| crystal | symmetry | system | method | remark | vacuum work function [eV] |
|---|---|---|---|---|---|
| Nb₂Mo₃(101̄1) surface | R3̄m | 11.2 Å film | rMS-RPBEl | - | 3.2 |
| MnCoGa(110) surface | I4mm | 8.3 Å film | HSE | doubtful | 4.5 |
| CsK₂Au₂ | - | (100)-oriented slab, about 10 Å thick (on the ordered crystal's own axes), with Na for the outermost K | HSE | - | 2.4 |
| Au₂Ag(001) surface | I4/mmm | 18.4 Å film | PBEsol+D3 | - | 5.0 |
| ZrNb2N | P4/nmm | (101) surface, 9.4 Å film | HSE | - | 3.7 |
| FeCoNi₃(001) surface | Cmcm | 6.9 Å film | r²SCAN | - | 4.6 |
| CaY₂Au₂CuIn₃(110) surface | Amm2 | 7.1 Å film | LDA | - | 3.1 |
| NbCr | Pm-3m | (110) surface, 4.3 Å film | GGA-PBEsol | - | 4.5 |
| PdAuBi₄(010) surface | P2₁/c | 10.2 Å film | HSE | - | 4.1 |
| TaWMo(100) surface | I4mm | 12.7 Å film | r2SCAN+SOC | - | 4.2 |
| TiNbAl6 | C2/m | (010) surface, 3.8 Å film | GGA-PBEsol | - | 4.3 |
| HfTi4C5 | C2/m | (100) surface, 8.9 Å film | r²SCAN | - | 4.0 |
| La₃Ni₂N₃P₂(100) surface | I4/mmm | 7.5 Å film | HSE | - | 2.8 |
| CoAuIn₃(112̄0) surface | P3m1 | 6.7 Å film | r2SCAN+rVV10 | - | 4.5 |
| Co₂Ga₂Ge(101̄0) surface | P3̄m1 | 6.8 Å film | r²SCAN | - | 4.6 |
| VPdTe4 | - | Cr substituting for V in a sheet, 1 in 6 | r²SCAN | doubtful | 4.9 |
| La₃NiSn(101̄0) surface | P6₃/mmc | 19.2 Å film | LDA | - | 3.3 |
| LaFeSi₂(100) surface | Cmcm | 6.2 Å film | HSE | - | 3.8 |
| Ti3Ta2Ru4Co | P4mm | (110) surface, 6.4 Å film | LDA | - | 4.4 |
| Zr₃S₂Se₄ | - | Sb substituting for Se (Sb_Se) (site 1 of 2) in a sheet, 1 in 12 | HSE | - | 5.5 |
| MnFe7 | I4/mmm | (100) surface, 7.9 Å film | HISS | doubtful | 4.7 |
| HfIrGe(100) surface | Pnma | 12.9 Å film | HSE | - | 3.2 |
| YbCdSn | P-62m | (10-10) surface, 6.5 Å film | HSE | - | 3.5 |
| La3Rh2In3 | C2/m | (010) surface, 4.8 Å film | GGA-PBEsol | - | 3.3 |